Simulation summary

scalar-relativistic LDA run on manganese–palladium neutral-atom pair in isolation, state: lowest found, energy reference: free atoms (remark: not checked against measurements) finished: potential energy of interaction with the atoms 1.2 Å apart = 41.05 eV, potential energy of interaction with the atoms 1.3 Å apart = 24.71 eV, potential energy of interaction with the atoms 1.4 Å apart = 14.98 eV, potential energy of interaction with the atoms 1.5 Å apart = 7.978 eV, potential energy of interaction with the atoms 1.6 Å apart = 3.459 eV, potential energy of interaction with the atoms 1.8 Å apart = -1.211 eV
optB88-vdW//rev-vdW-DF2 run on reaction Al(dmap)(CH3)* → Al(CH3)* + dmap* on Al-terminated θ-CuAl2(001), dmap: 1-dimethylamino-2-propoxide (remark: this method puts whole depositions too far uphill) finished: ΔEr (each adsorbed species calculated separately) = 0.31 eV
transition-state theory on rev-vdW-DF2//r²SCAN+rVV10 run on bare W(110), reaction [C4H11O3P]* + Ru(tmm)(CO)3 → [C4H11O3P]Ru(tmm)(CO)2* + CO (Ru(tmm)(CO)3 = tricarbonyl(trimethylenemethane)ruthenium) at a full inhibitor layer of butylphosphonic acid (bound by BuPO3H2 → PC4H10O3* + ½ H2; 5.4 per nm²), 1.48 nm² cell, gas at 10 Pa (remark: not checked against measurements; from a constrained structure, not a true saddle; with estimated vibrations) finished: log10 of the forward rate constant from the adsorbed state (s⁻¹) at 250 °C = -52.7
PBEsol ΔSCF on r²SCAN+rVV10 geometries run on clean Si-Co-Si trilayer-terminated CoSi2(111), surface Co atom (bonded to 7 Si, and to Zr of the adsorbate; 0.6 Å below the adsorbate-free surface's top heavy atom; one of 3 alike) beside intact adsorbed Zr(NEtMe)4, adsorption density 0.91 nm⁻² (remark: its lab check passed, but had no case like this; its calibration, in a metal, may not carry over) finished: Co 2p3/2 binding energy (referenced to the Fermi level, calibrated to one measured line) = 778.44 eV
transition-state theory with Eckart tunneling on PBE0-D3(BJ)//ωB97X-D3(BJ) run on bimolecular gas-phase exchange BBr3 + Al(CH3)3 → BBr2CH3 + Al(CH3)2Br (remark: not checked against measurements; overstated, as the saddle lies below the reactants) finished: log10 k at 100 °C (high-pressure limit, k in cm³ molecule⁻¹ s⁻¹) = -15.0, log10 k at 200 °C (high-pressure limit, k in cm³ molecule⁻¹ s⁻¹) = -14.9, log10 k at 300 °C (high-pressure limit, k in cm³ molecule⁻¹ s⁻¹) = -14.8, log10 k at 400 °C (high-pressure limit, k in cm³ molecule⁻¹ s⁻¹) = -14.7
LDA run on Y-substituted rutile TiO2 with interstitial hydrogen (8-f.u. supercell, 2 Y_Ti, 2 H_i), lowest arrangement found, stress-free, space group Ima2, the ideal rutile cell's axes a ≤ b, single domain at 0 K and fixed strain (remark: the same calculation in r2SCAN+rVV10 missed its lab check; undoped rutile TiO2 comes out much too soft) finished: c-axis large-signal dielectric constant κ for a ±1 MV/cm field swing = 53.2, induced dipole moment per unit volume along c in a 1 MV/cm field = 4.62 μC/cm², dielectric energy density at an applied field of 1 MV/cm in the c direction = 2.31 J/cm³
ωB97M-V//ωB97X-D3(BJ) run on the gas-phase dissociation BMe2(OSiMe3) → BMe(OSiMe3) + CH3 (remark: not checked against measurements) finished: bond dissociation energy at 0 K = 4.39 eV
ωB97X-D3(BJ) run on gaseous WF⁻, quintet, anion of: tungsten monofluoride finished: Hirshfeld partial charge on tungsten = -0.65 e, Hirshfeld partial charge on fluorine = -0.35 e, W Hirshfeld spin population = 3.91, F Hirshfeld spin population = 0.09
detailed balance with unit sticking on optB88-vdW//rev-vdW-DF2 run on BH2OC(CF3)(CHC(CF3)(O)) surface species on Ir(111) (remark: the same calculation in rev-vdW-DF2 missed its lab check on binding energies; a bond is so stretched that an adsorbate may be little more than its pieces; some starts fell apart, so it may be short-lived) finished: log₁₀ of the desorption rate coefficient in s⁻¹ at 200 °C = -1.7, log₁₀ of the desorption rate coefficient in s⁻¹ at 300 °C = 1.9, log₁₀ of the desorption rate coefficient in s⁻¹ at 400 °C = 4.4
RPBE//rev-vdW-DF2 run on dissociation of adsorbed CHCHCHCHC to adsorbed CHCHCHC and CH on Si-terminated TiSi(210) (lattice constants b < c < a) (remark: not checked against measurements) finished: ΔEr (each adsorbed species calculated separately) = 0.06 eV
LAK on r²SCAN geometries run on amorphous InZnO_x (In/Zn = 2/1), O atom (bonded to 4 In at 2.13 to 2.38 Å), quenched sample no. 2, free of defects (remark: such values missed their lab check; a learned potential made the glass) finished: oxygen-17 quadrupolar coupling C_Q = 1.70 MHz
r²SCAN ΔSCF on r²SCAN+rVV10 geometries run on bare cubic TaN(100), distorted, C atom (in C5H7O; bonded to H and 2 C) of reacted acetylacetone (enol) (split into C5H7O (on Ta) and OH (on Ta)), coverage 0.65 per nm² (remark: not checked against measurements; the thin slab distorts; the surface is metastable, as it has a lower form; the slab is probably too thin, so it may be 0.4 eV off; other products may be lower) finished: core-level C 1s binding-energy shift (relative to C bonded to H and 2 C in gaseous Hacac, after adding the adsorbate-free surface's work function) = -2.94 eV, initial-state part of the C 1s shift (relative to C bonded to H and 2 C in gaseous Hacac, after adding the adsorbate-free surface's work function) = -0.07 eV, final-state (screening) part of the C 1s shift (relative to C bonded to H and 2 C in gaseous Hacac, after adding the adsorbate-free surface's work function) = -2.87 eV
HSE06 ΔSCF on r²SCAN geometries run on a-InGaZnO (In:Ga:Zn = 3:1:2), Ga atom (neighbours O at 1.89, 1.90, 1.91 and 1.96 Å; H at 1.68 Å; nearest metal Zn at 3.04 Å; 1.68 Å from the defect) at interstitial H (charge -1; as H on metal; nearest metals Ga at 1.7 Å, In at 1.9 Å, Zn at 2.2 Å, Ga at 3.0 Å and In at 3.4 Å) (remark: not checked against measurements; a learned potential made the glass; the structure isn't a minimum in HSE06; usually not the lowest form at this charge; without the cell's charged background, about 0.2 eV higher per unit of positive charge) finished: Ga 2p chemical shift in binding energy, referenced to the average of all Ga sites in the defect-free film = -0.02 eV
r2SCAN run on Pd5Sr (P6/mmm, No. 191) (remark: not checked against measurements) finished: contribution of open sheets to the total Fermi surface area = 89 %, fraction of the total Fermi surface area in closed hole pockets = 9 %, closed electron pocket share of the Fermi surface area = 2 %
scalar-relativistic LDA run on an isolated pair of neutral Fe and Zr atoms, lowest electronic state found, relative to the separate atoms (remark: not checked against measurements) finished: potential energy of interaction with the atoms 0.25 Å apart = 10567.2 eV, potential energy of interaction with the atoms 0.3 Å apart = 6938.3 eV, potential energy of interaction with the atoms 0.35 Å apart = 4607.4 eV, potential energy of interaction with the atoms 0.4 Å apart = 3200.0 eV, potential energy of interaction with the atoms 0.45 Å apart = 2293.0 eV, potential energy of interaction with the atoms 0.5 Å apart = 1671.1 eV
r²SCAN + spin-orbit coupling run on MgZn2-type Re2Sc, structure optimized with r2SCAN finished: ballistic conductance per unit area across the (0001) plane = 0.535 ×10¹⁵ S/m², ballistic conductance per unit area across the (10-10) plane = 0.495 ×10¹⁵ S/m², ballistic conductance per unit area across the (11-20) plane = 0.505 ×10¹⁵ S/m², ballistic conductance per unit area across the (10-11) plane = 0.530 ×10¹⁵ S/m²
rev-vdW-DF2 run on HCN surface species on a NbSi2(10-12) slab with silicon termination finished: ΔZPE of adsorption = 0.09 eV, q_Bader(ads) = -2.19 e, work function change upon adsorption at one adsorbate per 1.53 nm² = -0.16 eV, highest harmonic wavenumber of the adsorbate = 3009 cm-1
one-shot HSE06 on r²SCAN+rVV10 orbitals and geometries run on free-standing (100) film of 2 cation layers cut from body-centred tetragonal (P42/mnm) GaN, Miller indices referred to a 5.5 × 5.5 × 3.2 Å cell, clean surface (remark: not checked against measurements; the k-mesh can miss a band edge) finished: depth of the bulk conduction band minimum below the mean vacuum level of the two faces = 3.08 eV
r²SCAN+rVV10 run on Ta(NMe2)5 adsorbed on 4H-SiC(0001), with one H on each top Si atom, coverage 1.02 per nm², intact finished: shortest adsorbate-surface H···H contact (non-bonded) = 2.33 Å, largest Ta-N bond length change upon adsorption = 0.010 Å, largest C-H bond length change upon adsorption = 0.010 Å
PBE0-D3(BJ)/SMD//B3LYP-D4 run on aqueous cleavage of the Si-O bond of Si(OH)-O at a corner of the prism Si6O9, on the edge between its two triangles, whose other corners bear H (a cluster model of SiO2) by HF, 1 M etchant, 3 more waters treated explicitly, associative channel, distinct from the lowest-lying path found (remark: this method missed its lab check) finished: ΔG‡ at 25 °C (maximum rise in G from the reactants or any prior minimum) = 63.8 kJ mol⁻¹
HISS run on Si, Te_{Si}–Vac_{Si} center, net spin moment: 1 μB for charge -1, 0 μB for charge -2 (remark: it has rearranged away from the named sites; this method missed its lab check) finished: (-1/-2) charge transition level above the VBM = 1.40 eV, (-1/-2) charge transition level below the CBM = 0.02 eV
r²SCAN ΔSCF on HSE06 geometries run on HfO2 on Si(001), Si atom (bonded to 1 O at 1.70 Å and 2 Si at 2.38 to 2.39 Å; 0.0 Å from the defect's centre; 0.3 Å into the Si from the interface) at a Si dangling bond (backed by two Si and one O) (charge -1; 0.3 Å into the Si from the interface) in a stack (remark: atoms' shifts narrowly missed their lab check; one small model of the interface; the frozen core made Si's shifts 12% too large in test molecules) finished: ΔBE (Si 2p, same atom, with defect minus without) = -1.44 eV
ωB97M-V/SMD//B3LYP-D4 run on Si-H bond cleavage in Si(GeH3)(SiH3)2-H (a cluster model of SiGe) by F⁻ in aqueous solution, explicit solvation by 3 further H2O, 1 mol dm⁻³ etchant, by an associative mechanism (remark: this method missed its lab check) finished: ΔG‡ at 25 °C (maximum rise in G from the reactants or any prior minimum) = 130.7 kJ mol⁻¹, per-bond log10 TST rate (rate in s⁻¹) for 1 M etchant at T = 25 °C = -10.1, log_10 of the per-bond second-order Eyring rate constant (M⁻¹ s⁻¹) at 25 °C in the dilute limit = -10.1
transition-state theory on HSE06-D3(BJ)//r²SCAN+rVV10 run on amorphous Al2O3 film surface with an areal OH density of 7.2/nm², reaction [C4H4N]* + MoCl5 → Cl* + [C4H4N]MoCl4 at a full inhibitor layer of pyrrole (bound by pyrrole + OH* → C4H4N* + H2O; 2.7 per nm²), 10 Pa gas pressure, 1.11 nm² cell (remark: not checked against measurements; from a constrained structure, not a true saddle; its electronic state is in doubt; one patch of a glass that a learned potential made; the slab has a lower form; with estimated vibrations) finished: log10 of the forward rate constant from the adsorbed state (s⁻¹) at 400 °C = -3.3